At the r2SCAN meta-GGA level, CaAl4 (I4/mmm) shows a net magnetization of 0.00 μ_B/atom.

According to r2SCAN+rVV10, Zr2Te2BrCl (Pmn21) has a net magnetization of 0.00 μ_B/atom.

According to DFT (PBEsol), CaScGe2 (P21/m) has a net magnetization of 0.00 μ_B/atom.

At the DFT (PBE) level, SrIr2 (Fd-3m) shows a net magnetization of 0.00 μ_B/atom.

According to r2SCAN meta-GGA, Zr3Ga5 (Cmcm) has a net magnetization of 0.00 μ_B/atom.

At the r2SCAN+D4 level, Sc2SeS2 (C2/m) shows a net magnetization of 0.00 μ_B/atom.

At the r2SCAN meta-GGA level, Ta2In2C (R-3m) shows a net magnetization of 0.00 μ_B/atom.

At the r2SCAN meta-GGA level, Rh5Cu3 (R-3m) shows a net magnetization of 0.00 μ_B/atom.

According to r2SCAN meta-GGA, PaGeTe (P4/nmm) has a net magnetization of 0.00 μ_B/atom.

At the r2SCAN meta-GGA level, DyCoGa5 (P4/mmm) (remark: 4f moments left out) shows a net magnetization of 0.00 μ_B/atom.

According to r2SCAN meta-GGA, BaMo2As2 (I4/mmm) has a net magnetization of 0.00 μ_B/atom.

At the r2SCAN meta-GGA level, Zn3In2S6 (P3m1) shows a net magnetization of 0.00 μ_B/atom.

At the r2SCAN+rVV10 level, Hg3In2Ga4S12 (I-4) shows a net magnetization of 0.00 μ_B/atom.

At the r2SCAN meta-GGA level, CsNb2S4 (P-6m2) (remark: the magnetic order is undecided) shows a net magnetization of 0.00 μ_B/atom.

According to r2SCAN meta-GGA, HfHgB (P-3m1) has a net magnetization of 0.00 μ_B/atom.

At the r2SCAN+rVV10 level, PbCdTeO6 (P312) shows a net magnetization of 0.00 μ_B/atom.

At the rev-vdW-DF2 level, tetragonal SrTiO3 (I4/mcm) shows a net magnetization of 0.00 μ_B/atom.

According to DFT (PBE), BaCu (P63/mmc) has a net magnetization of 0.00 μ_B/atom.

At the DFT (PBEsol) level, LaAl6 (Cmmm) shows a net magnetization of 0.00 μ_B/atom.

At the r2SCAN meta-GGA level, BaBrCl (P4/nmm) shows a net magnetization of 0.00 μ_B/atom.

According to DFT (PBE), LaRu3B2 (P6/mmm) has a net magnetization of 0.00 μ_B/atom.

At the r2SCAN+rVV10 level, Rb2Cd2O3 (P21/c) shows a net magnetization of 0.00 μ_B/atom.

At the r2SCAN+rVV10 level, montroydite (HgO) (Pnma) shows a net magnetization of 0.00 μ_B/atom.

At the r2SCAN+rVV10 level, Ti2InN (P63/mmc) shows a net magnetization of 0.00 μ_B/atom.

According to r2SCAN+rVV10, Cd2Ge5Se12 (I-4) has a net magnetization of 0.00 μ_B/atom.

At the r2SCAN+rVV10 level, LaThNi2 (Pmmn) shows a net magnetization of 0.00 μ_B/atom.

At the r2SCAN meta-GGA level, NpCu4Al8 (I4/mmm) shows a net magnetization of 0.00 μ_B/atom.

According to r2SCAN+D4, ScOI (P4/nmm) has a net magnetization of 0.00 μ_B/atom.

According to DFT (PBEsol), CaRhGe (P4/nmm) has a net magnetization of 0.00 μ_B/atom.

At the r2SCAN+rVV10 level, MgCdSiSe4 (I-4) shows a net magnetization of 0.00 μ_B/atom.

According to r2SCAN meta-GGA, CsPd2Pb2 (I4/mmm) has a net magnetization of 0.00 μ_B/atom.

At the r2SCAN+rVV10 level, MgAuSb (P4/nmm) shows a net magnetization of 0.00 μ_B/atom.